- SrSnO₃ in No. 74, Mo(Sn), on 1 of 8 sublattice sites: PBEsol+U net spin magnetisation per cell 2 μ_B
- LaNi₂In in No. 51, Mg(In), on 1 of 8 sublattice sites: DFT-PBEsol substitution energy 0.53 eV
- AgCu4 in I4/mmm, (110) surface, 7.5 Å film: hybrid DFT (HSE06) (remark: doubtful: it includes the strain energy of another functional's geometry) surface energy 1.18 J/m^2
- Ti2CoCu in Fm-3m: PET-OMat-S (machine-learned potential) longitudinal sound speed in the polycrystalline material 5.310 km s⁻¹, transverse sound velocity vt of the polycrystalline aggregate 2.128 km s⁻¹, Debye temperature ΘD from the average sound velocity 299.6 K
- Sc₄Pt₂AgZn(112̄0) surface in No. 166, 11.6 Å slab: r2SCAN+SOC (remark: doubtful: it includes the strain energy of another functional's geometry) surface energy 1.28 J/m^2
- La2Rh2Au in P4/mbm, (100) surface, 3.7 Å film: DFT (r2SCAN) near-Fermi-level density of states (DOS, window half-width ≈ 0.2 eV) 0.651 states/eV per atom
- Hf2CBi in P63/mmc, (11-20) surface, 8.5 Å film: r2SCAN+SOC (remark: doubtful) near-Fermi-level density of states (DOS, window half-width ≈ 0.2 eV) 0.442 states/eV per atom
- Mn₂AgAl₃(110) surface in No. 123, 7.8 Å slab: DFT (r2SCAN) electron spin polarization in an energy window around EF -29.65 %, max. atomic spin moment ms 3.805 μ_B
- Rb₃NiO₂, (100) surface slab, about 9 Å thick, with cesium in place of the outermost rubidium: DFT-PBEsol average nearest-neighbor distance 2.188 Å, thickness d from the bottommost to the topmost atom 7.341 Å, nearest-neighbor distance between a substituted site and the rest of the film 2.600 Å
- AlGa5N5P in P1: hybrid DFT (HSE06) crystal density 5.288 g/cm³, average nearest-neighbor distance 1.965 Å, lattice constant a 5.677 Å, unit cell dimension b 5.680 Å, unit-cell edge length c 6.260 Å, average distance d_avg from Al to the 3 nearest atoms 1.890 Å
- CoPdNi2 in P4/mmm: hybrid DFT (HSE06) (remark: doubtful: it includes the strain energy of another functional's geometry) formation energy per atom -0.04 eV/atom
- WReS₃Se in No. 8, two-dimensional crystal, number of layers: 1: rVV10 cleaving energy 0.50 J/m^2
- Sc₂CoGa(110) surface in No. 225, 4.5 Å slab: SOGGA (remark: not the ground state) near-Fermi-level density of states (DOS, window half-width ≈ 0.2 eV) 0.908 states/eV per atom, max. atomic spin moment ms 0.000 μ_B
- B2 CaPd, neutral Nᵢ, 32-site supercell, μ_Ca at the Ca-rich limit: hybrid DFT (HSE06) (remark: doubtful: it includes the strain energy of another functional's geometry) formation energy 0.06 eV
- MnWN₂ in No. 194, Mo(W), on 1 of 8 sublattice sites: HSEsol net spin magnetisation per cell 39.26 μ_B, max. atomic spin moment ms 4.053 μ_B
- YTa₂Ni₉ in No. 166, neutral V(Ta), relative to the pure elements, supercell of 36 atoms: vdW-DF2 (remark: doubtful: it includes the strain energy of another functional's geometry) formation energy 0.94 eV